Calculated properties

HISS run on Ti2CSb in R-3m, (11-20) surface, 9.6 Å film finished: DOS near E_F (about ±0.2 eV) = 0.385 states/eV per atom